Simulation summary

formula & system & method & nearest-neighbour distance from the molecule's O to surface Co [angstrom] & Bader net charge of the adsorbate [e] \\
\hline
bare Co(0001) & H2O adsorbed on a full inhibitor layer of bis(dimethylamino)dimethylsilane (bound by SiMe2(NMe2)2 → SiC6H17N2* + ½ H2; 0.7 per nm²), 1.47 nm² cell & r2SCAN+rVV10 & 2.25 & -0.01 \\